Simulation summary

ordered ZnS₀.₈Te₀.₂ (I-4, tetragonal), (100) face, 17.4 Å film | hybrid DFT (HSE06) | EA: 3.75 eV
VWGeSi3 (P4mm), (110) surface, 9.0 Å film | DFT (r2SCAN) | work function: 4.24 eV
AlAuNb (I4mm, tetragonal), neutral vacancy on the Nb sublattice, 27-atom cell, from the pure elements | hybrid DFT (HSE06) (remark: doubtful: it includes the strain energy of another functional's geometry) | formation energy: 1.66 eV
Al₄O₇Sn (Pmn2₁, orthorhombic), P at the O position (site 4 of 4), 1 in 28 | DFT (r2SCAN) | ΔE_sub: 7.41 eV
Cd₃S₂Se₄Zn₃ (Pm, monoclinic), Te at the S position (next to 2 Cd and 2 Zn), 1 in 4 | hybrid DFT (HSE06) | calculated max. energy gap near EF: 1.657 eV | calculated electronic gap between occupied and empty levels: 1.657 eV
Ni₄O₈Sr (R-3m, rhombohedral), Pd at the Ni position (site 1 of 2), 1 in 8 | N12-SX | calculated max. energy gap near EF: 1.729 eV | calculated electronic gap between occupied and empty levels: 1.729 eV | M_tot per cell: 4 μ_B | maximum site-projected spin moment: 0.802 μ_B
Ga₃RhSi₂Y₃ (P31m, trigonal), neutral Y self-interstitial, 27-atom cell, from the pure elements | DFT (r2SCAN) | formation energy: 5.66 eV
F₅MgMo (C2/c, monoclinic), neutral vacancy on the Mg sublattice, 28-atom cell | DFT (r2SCAN) (remark: not the ground state) | average nearest-neighbor outward relaxation at the defect site: 0.187 angstrom | maximum host-atom displacement: 0.418 angstrom
As₄Ca₂MnNi₃ (C222, orthorhombic), Bi at the As position (site 1 of 3), 1 in 12 | optPBE-vdW (remark: doubtful: it includes the strain energy of another functional's geometry) | ΔE_sub: 1.48 eV
Sb₃ScSe₄Te₂ (Cm, monoclinic), two-dimensional structure, 2 layers | DFT (LDA) (remark: doubtful) | ionization potential (IP): 5.87 eV
CuPt₅ (C2/m, monoclinic), (110) face, 10.7 Å film | SevenNet-l3i5 (machine-learned potential) | surface energy: 1.49 J m-2
AgAl₂Au₂CuIn₂Te₈ (C2, monoclinic) | hybrid DFT (HSE06) | formation enthalpy: -0.40 eV per atom
GaMgSc (P-62m, hexagonal), (10-10) face, 12.0 Å film | hybrid DFT (HSE06) | D(E) averaged from about 0.2 eV below to about 0.2 eV above EF: 0.415 states/eV per atom
Cu₂MnS₄Zr (Fmm2, orthorhombic), neutral interstitial H atom, 32-atom cell | hybrid DFT (HSE06) | calculated max. energy gap near EF: 1.313 eV | calculated electronic gap between occupied and empty levels: 1.313 eV | M_tot per cell: 1 μ_B | maximum site-projected spin moment: 4.293 μ_B
BCNi₄ (I422, tetragonal) | SCAN | D(E) averaged from about 0.4 eV below to about 0.4 eV above EF: 0.554 states/eV per atom
ordered InTe₀.₅S₀.₅ (R3m, rhombohedral), two-dimensional structure, 1 layer | rVV10 (remark: doubtful) | EA: 5.16 eV